Computed values

compound	method	result
Ag(110) on top of CuGaTe$_{2}$(110)	r2SCAN+rVV10	smallest cross-interface atomic separation 2.48 angstrom; interface dipole potential -0.424 eV
P4/mmm FePt(001) on R-3m YOF(0001)	r2SCAN+rVV10	smallest cross-interface atomic separation 2.16 angstrom; interface dipole potential 1.17 eV
F-43m ZnS(110) on I-42d SiO2(110)	r2SCAN+rVV10	smallest cross-interface atomic separation 1.87 angstrom
PaAs$_{2}$(001) on top of ScF$_{3}$(110), coincidence cell 2	r2SCAN+rVV10	smallest cross-interface atomic separation 2.28 angstrom; interface dipole potential -1.58 eV